r2SCAN meta-GGA run on Sr2LuIn3O8 (R-3m) finished: directional harmonic mean hole mass ⟨1/mh*⟩⁻¹ = 2.073 m₀
revTPSS run on sulvanite copper niobium sulfide finished: directional harmonic mean hole mass ⟨1/mh*⟩⁻¹ = 0.803 m₀